Calculations on Ba(XeF2)5(AsF6)2 (space group #69) with hybrid DFT (HSE06) yield an enthalpy of formation of -1.60 eV/atom. Calculations on the lithium calcium hydride LiCaH3 (space group #167) with DD-RSH-CAM yield a calculated VBM–CBM gap of 4.32 eV. Calculations on CsTaF6 (space group Fm-3m) with DFT (r2SCAN) yield an E_compound − E_competing phases of 34 meV/atom. With DFT (r2SCAN), we obtain for Re2Co2BeSi (space group Cmcm) a density of 13.25 g/cm^3, an E_compound − E_competing phases of 17 meV/atom, a cohesive energy per atom of 5.81 eV/atom and an electronic density of states at the Fermi level N(EF) of 0.53 per eV per atom. With r²SCAN+U, we obtain for the lithium cobalt oxide Li2CoO3 (space group #70) a density of 4.22 g/cm^3 and an E_compound − E_competing phases of -9 meV/atom. With DFT (r2SCAN), we obtain for BaLu2ZnO5 (space group Imm2) an enthalpy of formation of -3.11 eV/atom. Calculations on Er4Mg3In (space group Im-3m) (no spin) with DFT (PBE) yield a density of 6.75 g/cm^3 and an electronic density of states at the Fermi level N(EF) of 1.17 per eV per atom. Calculations on MoTeSe (space group #187) (gap: HSE06, wavelength: 589, thickness: 500) with r²SCAN+rVV10 yield a calculated Kane parameter Ep for the transition across the lowest direct bandgap of 0.02 eV.